Computed values

| crystal | case | method | magnetic moment within the Si(CH3)3's atomic spheres (at 11.8 fs) [μB] | magnetic moment within the Si(CH3)3's atomic spheres (at 23.8 fs) [μB] | magnetic moment within the Si(CH3)3's atomic spheres (at 37.3 fs) [μB] | magnetic moment within the Si(CH3)3's atomic spheres (at 55.3 fs) [μB] | magnetic moment within the Si(CH3)3's atomic spheres (at 74.8 fs) [μB] | magnetic moment within the Si(CH3)3's atomic spheres (at 98.8 fs) [μB] |
|---|---|---|---|---|---|---|---|---|
| α-cristobalite SiO2(101) with 2.4 OSiMe3 and 2.4 OH per nm² | recoil ejection of Si(CH3)3 from the surface, kick along the outward normal to the group Si(CH3)3 as a whole, which has 1 Si-O bond to the surface and whose Si lies 2.25 Å below the highest atom, 1.63 nm² cell at 0 K, one trajectory after a recoil of 9.128 eV | r2SCAN molecular dynamics | 0.00 | 0.00 | 0.00 | 0.00 | 0.00 | 0.06 |